At the DFT-PBEsol level, VTi$_{2}$Ge$_{2}$ [P4/mbm] shows a compression modulus of 157 GPa. According to revPBE0, Hg$_{3}$Mg$_{2}$CaO$_{6}$ [C2/m] has a compression modulus of 85 GPa. According to hybrid DFT (HSE06), FeMgRbCsH$_{6}$ [P3m1] has a compression modulus of 23 GPa. At the PET-OMAD-S (machine-learned potential) level, AlInBP$_{3}$ [P3m1] shows a compression modulus of 85 GPa. According to PET-OMat-S (machine-learned potential), In$_{8}$AuAg$_{3}$ [P422] has a compression modulus of 53 GPa. At the DFT-PBEsol level, Zn$_{2}$MgSe$_{3}$ [I$\bar{4}$m2] shows a compression modulus of 58 GPa. At the MACE-MPA-0 (machine-learned potential) level, MoNbN [P3m1] shows a compression modulus of 256 GPa. At the PET-MAD-S 1.6 (machine-learned potential) level, Zr12Ag2ZnGa [Fm-3] shows a compression modulus of 93 GPa. According to DFT-PBEsol, Mn$_{2}$KRbCl$_{6}$ [Cmmm] has a compression modulus of 37 GPa. At the DFT-PBEsol level, Ga$_{2}$RhSr$_{6}$ [P$\bar{6}$2m] shows a compression modulus of 27 GPa. At the MACE-MPA-0+D3(BJ) (machine-learned potential) level, Sr3SSe2 [Immm] shows a compression modulus of 47 GPa. At the SevenNet-0 (machine-learned potential) level, Y$_{4}$CaSrO$_{8}$ [Amm2] shows a compression modulus of 110 GPa. According to DFT (r2SCAN), InTlCo$_{3}$O$_{8}$ [Cm] has a compression modulus of 180 GPa. At the DFT-PBEsol level, Sn$_{3}$AlAg$_{12}$ [P4/mmm] shows a compression modulus of 104 GPa. At the AM05 level, Pb$_{2}$SiGeO$_{6}$ [Fm$\bar{3}$m] shows a compression modulus of 204 GPa. At the PET-OMat-S (machine-learned potential) level, Fe2Co3Ge [P-3m1] shows a compression modulus of 169 GPa. At the EAM (force field) level, Au$_{3}$AgPd$_{4}$Pt [Imm2] shows a compression modulus of 170 GPa. According to PET-OMat-S+D3(BJ) (machine-learned potential), ordered In$_{0.875}$Ga$_{0.125}$S [Cm] has a compression modulus of 30 GPa. According to DFT-PBEsol, LaPo (lanthanum polonide) [Fm$\bar{3}$m] has a compression modulus of 55 GPa. At the PET-MAD-S 1.6 (machine-learned potential) level, CuPdHf$_{2}$ [P4/mmm] shows a compression modulus of 136 GPa. At the PET-OMat-S (machine-learned potential) level, In$_{2}$CoZr$_{4}$Hf$_{2}$ [Amm2] shows a compression modulus of 97 GPa. At the SevenNet-0 (machine-learned potential) level, CaTl2PbBr6 [R3] shows a compression modulus of 19 GPa. At the MACE-MPA-0 (machine-learned potential) level, Mo$_{13}$NbTa$_{2}$ [P4/mmm] shows a compression modulus of 305 GPa. At the DFT-PBEsol level, ZrRb$_{2}$Sb$_{2}$ [Ibam] shows a compression modulus of 17 GPa.